Computed values

r2SCAN+rVV10 with HSE06 band edges gives As on Si's site in SiSe2 (P21/c) (site 4e at 0.36 0.2 0.36, in the growth that favours it most) a formation energy with Fermi level in mid gap of 0.90 eV.

r2SCAN with HSE06 band edges gives a F-for-O substitution in silver zinc phosphate (AgZnPO4) (No. 14) (4e site at (0.07, 0.12, 0.19), most favorable growth conditions for the defect) a formation energy with Fermi level in mid gap of 1.42 eV.

r2SCAN with HSE06 band edges predicts that the Se vacancy in ScYO2Se (No. 11) (in the growth regime where the defect forms most readily) (remark: further charges may be stable) has a formation energy with Fermi level in mid gap of 1.61 eV.

r2SCAN+rVV10 with HSE06 band edges gives a F-for-Te substitution in CdHgTe2 (No. 31) (lattice site 2a (0 0.42 0.87), growth environment most favourable for its incorporation) a formation energy with Fermi level in mid gap of 1.26 eV.

r2SCAN with HSE06 band edges predicts that a Mg-for-Na substitution in CdNaAs (No. 62) (in the growth regime where the defect forms most readily) has a formation energy with Fermi level in mid gap of 0.37 eV.

r2SCAN+rVV10 with HSE06 band edges predicts that a K-for-Ba substitution in SnZnBaS4 (No. 43) (lattice site 8a (0 0 0.5), growth environment most favourable for its incorporation) (remark: further charges may be stable) has a formation energy with Fermi level in mid gap of 0.18 eV.

r2SCAN with HSE06 band edges gives the Sb vacancy in monoclinic sodium metathioantimonite (in the growth regime where the defect forms most readily) (remark: further charges may be stable) a formation energy with Fermi level in mid gap of -0.18 eV.

r2SCAN with HSE06 band edges predicts that interstitial O in uranyl oxide (UO3) (No. 221) (atomic chemical potentials pinned by the products of host decomposition) (remark: The perfect crystal gains by a distortion that a defect or a carrier set off in another calculation, so it is probably unstable at 0 K, and these numbers are for the undistorted form) has a formation energy with Fermi level in mid gap of 1.48 eV.

r2SCAN+rVV10 with HSE06 band edges predicts that a Ce-for-In substitution in InZnGeAs3 (No. 8) (in the growth regime where the defect forms most readily) has a formation energy with Fermi level in mid gap of 2.46 eV.

r2SCAN with HSE06 band edges predicts that S on Ga's site in Ag2GaBS4 (I-4) (in the growth that favours it most) has a formation energy with Fermi level in mid gap of 1.78 eV.

r2SCAN with HSE06 band edges gives interstitial La in A-lanthanum(III) oxide (in the growth regime where the defect forms most readily) (remark: further charges may be stable) a formation energy with Fermi level in mid gap of 0.59 eV.

r2SCAN+rVV10 with HSE06 band edges gives an O-for-Te substitution in alpha-gallium germanium telluride (in the growth regime where the defect forms most readily) a formation energy with Fermi level in mid gap of 1.27 eV.